Simulation summary

Ti₃C₂Ta in P6₃/mmc, hexagonal
functional: GGA-PBEsol
remark: without LO-TO splitting
highest zone-center phonon frequency: 676 cm-1

CoPt2Ni in Cmmm
functional: GGA-PBE
remark: not the ground state
density of states within about 0.4 eV of the Fermi level: 1.491 states/eV per atom
largest spin moment on one atom: 1.920 μB

Ga₂O₂Se in I4/mmm, tetragonal
functional: GGA-PBEsol
density of states within about 0.2 eV of the Fermi level: 0.201 states/eV per atom

WRuP₂Br₂ in P6̄m2, hexagonal
functional: rSCAN
density of states within about 0.2 eV of the Fermi level: 1.113 states/eV per atom

Pd₃Bi₂AlBr₂ in I4̄m2, tetragonal
functional: LDA
volume: 22 Å³/atom

AgCu₃O₂ in R3̄m, rhombohedral
functional: GGA-PBEsol
formation energy: -0.4 eV/atom

sarcopside-type Ni₃P₂O₈
functional: PBE+U
net magnetic moment: 0.5 μB/atom

PtCo9Al2 in P-3m1, at 2.5 GPa
functional: SevenNet-l3i5 (machine-learned potential)
volume: 11 Å³/atom

W₃ZrS₄Se₄ in P6̄m2, hexagonal, ε_biax = +1.2% in the (0001) plane
functional: PBE+D3(BJ)
strain normal to the (0001) plane: -0.523 %

ZrGeO₄ (zirconium germanate) in Cmmm, orthorhombic, under an applied pressure of 4.5 GPa
functional: GGA-PBEsol
static dielectric constant: 23

SiC₃ in P4̄m2, tetragonal
functional: PET-OMat-S (machine-learned potential)
shear modulus (Hill average): 244.9 GPa
Young's modulus (Hill average): 561.1 GPa
elastic constant C11: 606.1 GPa
elastic constant C12: 17.11 GPa
elastic constant C13: 123.6 GPa
elastic constant C33: 649.1 GPa

Fe6CoNi in P4/mmm
functional: PET-OMat-S (machine-learned potential)
volume: 12 Å³/atom

HfZr₂O₆ in C2, monoclinic, -1.2% uniaxial deformation along [100]
functional: GGA-PBEsol
mean electron effective mass: 0.64 m_e

ErVO₃ in Pm3̄m, cubic
functional: GGA-PBEsol
remark: doubtful
net magnetic moment: 0.5 μB/atom

ordered Sn₀.₂₅Si₀.₂₅Ge₀.₅ in Pm, monoclinic, ε_biax = -1.5% in the (100) plane
functional: r²SCAN
volume: 24 Å³/atom

ordered WS₀.₅Se₁.₅, ultrathin sheet
functional: HSE06@PBE
calculated smallest direct gap: 2.193 eV